crystal  system  theory  remark  result
amorphous Si3N4 with 4.3 NH2 and 4.3 NH per nm²  reaction [C2H3O2]* + Mo(CO)6 → [C2H3O2]Mo(CO)5* + CO at a full inhibitor layer of acetic acid (bound by AcOH + NH2* → C2H3O2* + NH3; 4.3 per nm²), less one molecule per cell,, 1.16 nm² cell, gas at 10 Pa  transition-state theory on optB88-vdW//r2SCAN+rVV10  not checked against measurements; its edge-sharing tetrahedra may be unusually reactive; one patch of a glass that a learned potential made; the slab has a lower form; with estimated vibrations  log10 of the net rate per site in s⁻¹ at 150 °C, for this reaction in the absence of competing ones -5.3; log10 of the net rate per site in s⁻¹ at 250 °C, for this reaction in the absence of competing ones -4.3; log10 of the net rate per site in s⁻¹ at 350 °C, for this reaction in the absence of competing ones -3.5
amorphous Al2O3 with 7.2 OH per nm²  reaction [C2H3O2]* + MoF6 → F* + [C2H3O2]MoF5* at a full inhibitor layer of acetic acid (bound by AcOH + OH* → C2H3O2* + H2O; 5.4 per nm²), less one molecule per cell,, 1.11 nm² cell, gas at 10 Pa  transition-state theory on rev-vdW-DF2//r2SCAN+rVV10  not checked against measurements; from a constrained structure, not a true saddle; one patch of a glass that a learned potential made; the product can fall back, so it assumes a further step that takes 1 s; the reference layer relaxed to a lower form; the slab has a lower form; with estimated vibrations  log10 of the net rate per site in s⁻¹ at 250 °C, for this reaction in the absence of competing ones -16.0; log10 of the net rate per site in s⁻¹ at 400 °C, for this reaction in the absence of competing ones -15.3; log10 of the net rate per site in s⁻¹ at 550 °C, for this reaction in the absence of competing ones -14.8
methylated a-SiO2 (SiOCH model) with 2.8 Si-CH3 and 1.4 OH per nm²  reaction O-[C4H12NSi]* + Hf(NMe2)4 → O-Hf(NMe2)3* + [C4H12NSi]NMe2 (Hf(NMe2)4 = tetrakis(dimethylamido)hafnium) at a full inhibitor layer of bis(dimethylamino)dimethylsilane (bound by SiMe2(NMe2)2 + H* → SiC4H12N* + C2H7N; 0.7 per nm²), in-plane cell area 1.45 nm², pressure of the gas 10 Pa  transition-state theory on rev-vdW-DF2//r2SCAN+rVV10  not checked against measurements; one patch of a glass that a learned potential made; the slab may have a lower form; with estimated vibrations  log10 of the net rate per site in s⁻¹ at 150 °C, for this reaction in the absence of competing ones -23.6; log10 of the net rate per site in s⁻¹ at 250 °C, for this reaction in the absence of competing ones -20.1; log10 of the net rate per site in s⁻¹ at 350 °C, for this reaction in the absence of competing ones -17.7
clean W(110)  reaction AlMe2(OiPr) → AlMe(OiPr)* + Me* (AlMe2(OiPr) = isopropoxodimethylaluminium) at a full inhibitor layer of (dimethylamino)trimethylsilane (bound by SiMe3(NMe2) → SiC5H14N* + ½ H2; 2.0 per nm²), in-plane cell area 1.48 nm², pressure of the gas 10 Pa  transition-state theory on rev-vdW-DF2//r2SCAN+rVV10  not checked against measurements; from a constrained structure, not a true saddle; the product can fall back, so it assumes a further step that takes 1 s; the top may be a constrained point on the way into the layer; with estimated vibrations  log10 of the net rate per site in s⁻¹ at 150 °C, for this reaction in the absence of competing ones -5.5; log10 of the net rate per site in s⁻¹ at 250 °C, for this reaction in the absence of competing ones -4.9; log10 of the net rate per site in s⁻¹ at 350 °C, for this reaction in the absence of competing ones -6.4